DFT results

According to optB88-vdW//rev-vdW-DF2, the step SiH3CH3* → SiH2CH3* + H* on Cp-precovered NiSi(111) (Ni/Si termination, 1.9 Cp nm⁻²) (A = 1.54 nm²) (remark: not checked against measurements; an adsorbed state may be short-lived) has an energy change of the surface reaction, each species adsorbed on its own of -1.22 eV.
According to DFT (r2SCAN), an In atom (bonded to 5 O; 3.47 Å from the defect) at interstitial H (charge +1; as a hydroxyl; nearest metals Zn at 2.3 Å, Ga at 2.6 Å, Ga at 2.7 Å, In at 2.9 Å and Zn at 2.9 Å) in a-In–Ga–Zn–O with cation ratio In:Ga:Zn = 1:1:4 (remark: such values missed their lab check, which had only other elements; a learned potential made the glass; the sign means little, as η is near 1) has a ¹¹⁵In NQCC (C_Q) of 99 MHz and a quadrupolar asymmetry parameter η_Q of 0.93.
At the DFT (r2SCAN) level, an H atom (neighbours Zn at 1.58 Å (which has 3 O), Ga at 1.96 Å (3 O); nearest O at 2.41 and 2.70 Å) at an O vacancy holding one H (charge -1; as H on metal; the missing O was bonded to 2 Ga and 1 Zn; nearest metals Ga at 1.5 Å, Ga at 1.5 Å, Zn at 2.0 Å, Zn at 3.8 Å and In at 3.8 Å) in amorphous InGaZnO4 (a-InGaZnO4) (remark: such values missed their lab check, which had only other elements; a learned potential made the glass; metals trap two of the electrons, and in HSE06 such forms are almost never as stable as charge +1) shows a nuclear quadrupole coupling constant C_Q of ²H of 0.058 MHz and a quadrupolar asymmetry parameter η_Q of 0.34.
At the r²SCAN+rVV10 with HSE06 band edges level, Rh_Ge in triclinic ordered GeSe0.25S0.75 [P-1] (ordered alloy, 2i site coordinated by 2 S and 1 Se, mean distance 2.48 Å) (remark: a lower state may be missing) shows a highest stable defect charge state of 1 e and a minimum stable charge state of -3 e.
According to RPBE, an ordered alloy formed by replacing 1 out of every 16 W atoms with La in W [Im-3m] (charge-neutral W15La cell with Pm-3m symmetry) has an average lattice parameter a referred to the host unit cell of 3.231 Å.
At the LAK on r²SCAN geometries level, an O atom (of a hydroxyl; neighbours Ga at 1.85 Å (which has 4 O), In at 2.20 Å (6 O); H at 1.003 Å; 1.0 Å from the defect) at interstitial H (charge +1; as a hydroxyl; nearest metals Ga at 2.4 Å, Ga at 2.5 Å, In at 2.6 Å, Ga at 2.9 Å and In at 3.3 Å) in non-crystalline In-Ga oxide of metal composition In:Ga = 1:2 (remark: such values missed their lab check; a learned potential made the glass; includes a lasting rearrangement of the glass) shows a nuclear quadrupole coupling constant C_Q of ¹⁷O of 6.33 MHz and a quadrupolar asymmetry parameter η_Q of 0.72.
At the ωB97M-V/SMD//B3LYP-D4 level, the Ge–Ge bond-breaking reaction of NH4⁺/HF2⁻ with Ge(GeH3)3-GeH3, a cluster model for germanium, in water (direct mechanism with no adduct intermediate, 3 additional explicit waters, preformed etchant complex at 1 mol/L) (remark: this method missed its lab check; ωB97M-V's barriers for Ge and SiGe are far above those from measured etch rates) shows an activation free energy at 25 °C (largest rise from the reactants or any earlier minimum) of 167.1 kJ mol⁻¹ and a log10 k (Eyring, per bond, k in s⁻¹, 25 °C, 1 M preassociated etchant) of -16.5.
According to DD-PBE0 on HSE06 geometries, Mg on Al's site next to Zn on Al's site in alpha-Al2O3 [R-3c] (charge 0, spin 1, about C1 symmetry, nucleus: Al with 6 O at 1.83 to 2.01 Å, 1.84 Å from the atom with the most spin) has a ²⁷Al C_Q of 2.66 MHz and a spin density integrated over the atom's Voronoi cell of -0.008 electrons.
At the rev-vdW-DF2 level, the reaction Hf(NH3)F* → HfF* + NH3* on Hf/N-terminated HfN(100) (remark: this method puts whole depositions too far uphill) shows an energy change of the surface reaction, each species adsorbed on its own of 0.11 eV.
At the DD-PBE0 on HSE06 geometries level, the Y_Hf–Si_Hf center in tetragonal HfSiO4 [I41/amd] (charge -2, spin 1/2, about C1 symmetry, nucleus: O with 2 Si at 1.65 to 1.75 Å and 1 Hf at 2.31 Å, 1.75 Å from the atom with the most spin) shows a ¹⁷O isotropic hyperfine coupling constant of -73.8 MHz, a ¹⁷O dipolar hyperfine coupling T (A∥ = a_iso + 2T) of -7.38 MHz, a quadrupolar coupling constant χ of oxygen-17 of -4.89 MHz and a spin density integrated over the atom's Voronoi cell of 0.047 electrons.
According to r²SCAN+rVV10, (Ca, Sn)-codoped w-GaN with Ca on 25% and Sn on 25% of cation sites (zero pressure, single Ga24Ca12Sn12N48 SQS realization, uniform (no nucleation or domain walls) switching through the layered hexagonal structure) (remark: not checked against measurements) has a transition-state energy for polarization switching, relative to the initial polar state of 230.8 meV per formula unit, a total energy change on polarization reversal with the dopant configuration frozen of 1.1 meV per formula unit and a c-axis spontaneous polarization, half the polarization change on switching of 109.3 μC/cm2.
According to rev-vdW-DF2, the band of the antisymmetric C-H stretch of CH3 bonded to N (the higher in wavenumber of 2 such; 5 modes per cell) at the reacting site after the step O-H* + HfCp(NMe2)3 → O-Hf(NMe2)3* + CpH on α-cristobalite SiO2(101) surface with 4.9 single silanol groups per nm² (simulation cell of 1.6 nm²) (remark: such values missed their lab check in r2SCAN+rVV10; the product may have lower forms) has a harmonic vibrational frequency (intensity-weighted average) of 2987 cm⁻¹.
At the HSE06//r²SCAN+rVV10 level, the removal of one surface atom as H2O(g) on initially bare tetragonal SrTiO3(001), SrO-ended, after adsorbing 7.4 HCl per nm² (1.21 nm² cell) (remark: not checked against measurements; a rebuilt layer, which a real surface needn't reach; an upper bound) shows a minimum removal energy over the sites sampled, any ligands coming from the surface of 0.86 eV.
At the TASK on r²SCAN geometries level, orthorhombic Pmc2₁ MgZnO2 with Al at 2.6×10²¹ cm⁻³ on 12.5% of Mg sites (non-SOC calculation, ordered alloy host at its undoped r2SCAN lattice constants, periodic neutral impurity array) (remark: the same calculation in HSE06 missed its lab check) shows an absorption-edge blueshift of the pristine host in the rigid-band approximation (RBA) at equivalent electron doping of 1.508 eV, a rigid-band electron optical effective mass of the undoped host at equal carrier density of 0.599 m0 and an unscreened Drude plasma frequency of the pure host with equivalent rigid-band electron doping of 2.47 eV.
According to RPBE//rev-vdW-DF2, the reaction MoCp2Cl2* → MoCp2Cl* + Cl* on Mo(110) precovered with 3.4 C2H5 per nm² (A = 1.75 nm²) (remark: an adsorbed state may be short-lived; it may split as it lands) has an E_TS − E_IS, with the adsorbed reactant as initial state of 0.45 eV.
According to r²SCAN+rVV10, the band of the antisymmetric Si-N stretch of N bonded to Hf and three Si (the higher in wavenumber of 2 such; 2 modes per cell) at the reacting site after the step N-H* + HfCl4 → N-HfCl3* + HCl on amorphous Si3N4 with 4.3 NH2 and 4.3 NH per nm² (1.2 nm² cell) (remark: one small patch, and a learned potential made the glass; the product may have lower forms) has a mean length of the bonds involved in the stretch of 1.777 Å, a longitudinal interatomic force constant (Cartesian IFC) of the bond of 12.0 eV/Å² and an assigned motion's contribution to the vibrational band of 46 %.
According to r²SCAN+rVV10, a surface Ga atom (bonded to 3 N, and to Cl of the adsorbate; 1.6 Å below the adsorbate-free surface's top heavy atom) beside reacted HfCl4 (turned into Cl4FHf (with F from the slab, on F and Ga)) on GaN(10-10), with one F on each top Ga and one H on each top N (coverage 1.01 per nm²) (remark: other products may be lower) has a smallest bond length d(Ga–N) of 1.93 Å, a longest Ga–N bond of 1.94 Å and a substrate–adsorbate bond distance d(Ga–Cl) of 2.19 Å.
According to PW6B95-D3(BJ)//ωB97X-D3(BJ), the gas-phase protolysis Zr(NH2)Cl3 + NH3 → Zr(NH2)2Cl2 + HCl (remark: the same calculation in ωB97M-V missed its lab check on activation energies; the saddle lies below the separated products; a lower saddle may exist) has an enthalpy of activation at 298 K (singlet pathway, from separated reactants) of 81.2 kJ mol⁻¹.
At the DFT (r2SCAN) level, In segregant at the Ti-terminated Ir(111)/TiN(111) coincidence interface (solute at its lowest-energy site, one per 1.02 nm², with TiN strained 0.8% and 0.8% to fit a 16:13 surface-cell match at 13.9° rotation) (remark: an idealized interface, with no sites tried inside the TiN) shows a shortest In-Ir distance from the solute of 2.75 Å, a Bader charge of the In solute of 0.98 e, an on-site moment of the In solute by Hirshfeld population analysis of 0.00 Bohr magnetons and a Voronoi cell volume of the In solute of 15.6 Å³.
According to DFT (r2SCAN), a Ga atom (bonded to 4 O; 3.22 Å from the defect) at an O vacancy with one H 4.4 Å away (charge +1; as H on metal; the missing O was bonded to 1 In and 2 Ga; the metals nearest to the vacant site are Ga at 2.1 Å, Ga at 2.5 Å, In at 2.7 Å, In at 3.1 Å and Ga at 3.2 Å) in non-crystalline In-Ga oxide of metal composition In:Ga = 2:1 (remark: not checked against measurements; a learned potential made the glass; without the cell's charged background, about 0.2 eV higher per unit of positive charge; with the core hole its sign may differ) has a Ga 1s XPS binding energy shift (initial-state approximation) referenced to the mean of all Ga sites in the defect-free film of 0.11 eV and an initial-state chemical shift of the Ga 1s XPS binding energy from the same atom's defect-free value of 0.05 eV.
At the PBEsol on HSE06 geometries level, the Sn_Hf–Nb_Hf center in monoclinic HfO2 [P21/c] (charge 0, spin 1/2, about C1 symmetry, nucleus: O with 1 Nb at 1.98 Å, 1 Hf at 2.09 Å and 1 Sn at 2.12 Å, 1.98 Å from the atom with the most spin) (remark: the sign means little, as η is near 1) shows a quadrupolar coupling constant χ of oxygen-17 of -1.31 MHz.
According to DFT-LDA, (Mg, Sb) co-doped rutile TiO2 with 1 Mg and 2 Sb on Ti sites in 16 formula units (lowest-energy arrangement found, fully relaxed cell, space group Fmm2, axes of the ideal rutile cell with a ≤ b) (remark: not checked against measurements; the rutile cell can't hold a distortion that may lower it) has a unit-cell dimension a of 4.574 Å, a b lattice parameter of 4.574 Å, a unit-cell edge length c of 2.949 Å, a formula-unit volume of 30.85 Å³ and a largest absolute difference between a cell angle and 90° of 0.1 deg.
According to r²SCAN on HSE06 geometries, Hf_Ge in alpha-quartz GeO2 [P3121] (charge +1, spin 1/2, about C1 symmetry, nucleus: Ge with 4 O at 1.73 to 1.76 Å, 3.59 Å from the atom with the most spin) (remark: the isotropic part lacks core polarization) has an isotropic ⁷³Ge hyperfine constant of 1.70 MHz and an anisotropic ⁷³Ge hyperfine coupling constant b (A∥ = a + 2b) of -0.06 MHz.
According to rev-vdW-DF2, adsorbed CO2 on tetragonal MoSi2(112) (Si termination, 12.1 O/nm² preadsorbed) (A = 1.24 nm²) (remark: the surface itself rearranges; the layer rearranges into a higher form than its reference, and a lower one may exist; the layer has a lower arrangement that the search missed; may include a further rebuilding of the surface) has a closest O(ads)–Si(surf) contact of 1.71 Å, a closest C(ads)–Mo(surf) contact of 2.19 Å, a closest C(ads)–Si(surf) contact of 2.36 Å and a largest O-C bond length inside the adsorbate of 1.36 Å.